DFT results

AmOCl (100) surface [P4/nmm], 7.9 Å film / HSE06 (remark: doubtful) / electron affinity 3.0 eV
Sb2SSeTe, freestanding sheet / LDA / electron affinity 4.9 eV
MgZrIrAl (110) surface [F-43m], 4.5 Å film / vdW-DF-cx / electron affinity 3.2 eV
BeCdSe2 (100) surface [Pmn21], 5.8 Å film / mTASK / electron affinity 2.6 eV